[r²SCAN+rVV10] 3-layer WS₂ with AbA CaC AbA stacking, sites lettered from the bottom, anions in capitals, in an applied vertical field D/ε0, positive upward, atoms held fixed (remark: not checked against measurements): electronic contribution to the vertical polarizability per unit area over ε_0 (field derivative of the potential step) = 15.30 Å
[HSE06 on r²SCAN+rVV10 geometries] 3-layer MoS₂ nanosheet with mirror-symmetric AbA–BcB–AbA stacking, sites lettered from the bottom, anions in capitals, in an applied vertical field D/ε0, positive upward, atoms held fixed (remark: not checked against measurements): electronic contribution to the vertical polarizability per unit area over ε_0 (field derivative of the potential step) = 15.21 Å